Calculated properties

MACE-MPA-0 (machine-learned potential) run on ullmannite (NiSbS), (001) surface plane, 6.0-Å-thick slab finished: surface energy = 0.49 J/m2